First-principles data

1. a-Al25Hf12.5O62.5 (at.%), copper interstitial: HSE06 (remark: this method missed its lab check; a learned potential made the glass) 1σ site-to-site variation in the vertical trap level above E_V, charge state change +2 to +1 0.27 eV, 1σ site-to-site variation in the vertical trap level above E_V, charge state change +1 to +2 0.58 eV, 1σ site-to-site variation in the vertical trap level above E_V, charge state change -1 to 0 0.46 eV